Calculated properties

Calculations on Cu₂HgGeTe₃S in Cm with r²SCAN+rVV10 yield a compression modulus of 59 GPa.
With DFT (LDA), we obtain for CdAlAsSe in R3m a compression modulus of 66 GPa.
With DFT-PBEsol, we obtain for BaMn2O3 in Immm a compression modulus of 115 GPa.
With DFT-r2SCAN, we obtain for Na₂MgSiO₄ in Pc a compression modulus of 80 GPa.
Calculations on Ca4N2HI in R-3m with r²SCAN+rVV10 yield a compression modulus of 56 GPa.
With r²SCAN+rVV10, we obtain for Ag₃Cd₂In₃Se₈ in P4̄ a compression modulus of 54 GPa.
With DFT-r2SCAN, we obtain for BaCu₂O₂ in I4₁/amd a compression modulus of 76 GPa.
Calculations on CaYMg₆ in Amm2 with DFT-r2SCAN yield a compression modulus of 37 GPa.
With DFT-r2SCAN, we obtain for Ti₅Rh₆Ge in P2/m a compression modulus of 208 GPa.
Calculations on LiGaPo₂ in I4̄2d with r²SCAN+rVV10 yield a compression modulus of 27 GPa.
Calculations on A15 V3As in Pm-3n with DFT-PBEsol yield a compression modulus of 213 GPa.
With DFT-r2SCAN, we obtain for Sr₂BeN₂ in I4/mmm a compression modulus of 77 GPa.
Calculations on Ag8Al7IrO16 in P-3m1 with DFT-r2SCAN yield a compression modulus of 172 GPa.
Calculations on MgCd₂ZnTe₄ in I4̄ with r²SCAN+rVV10 yield a compression modulus of 44 GPa.
Calculations on CaAl₂Si₂ in P3̄m1 with DFT-r2SCAN yield a compression modulus of 67 GPa.
With DFT-r2SCAN, we obtain for NiPd15B8 in Cm a compression modulus of 184 GPa.
Calculations on Y2GaSn in Amm2 with r²SCAN+rVV10 yield a compression modulus of 74 GPa.
Calculations on CeIrZn₂ in Cmcm with DFT-r2SCAN yield a compression modulus of 110 GPa.
With DFT-r2SCAN, we obtain for BaLaTe₄ in Pmma a compression modulus of 41 GPa.
Calculations on Ca3Pt2 in R-3 with DFT-r2SCAN yield a compression modulus of 52 GPa.
With r²SCAN+U, we obtain for Cr2TeO6 in P42/mnm a compression modulus of 222 GPa.
With DFT-r2SCAN, we obtain for o-MAX TiMo₂AlC₂ a compression modulus of 233 GPa.
Calculations on Hf₇TiO₁₆ in P1̄ with DFT-r2SCAN yield a compression modulus of 203 GPa.
With r²SCAN+rVV10, we obtain for Ti₂AlGe₃ in Amm2 a compression modulus of 123 GPa.